hexagonal Ag3Cd (P63/mmc), under uniaxial strain of +1.5% in the [0001] direction by MACE-MPA-0 (machine-learned potential) => volume per atom 18.9 Å^3/atom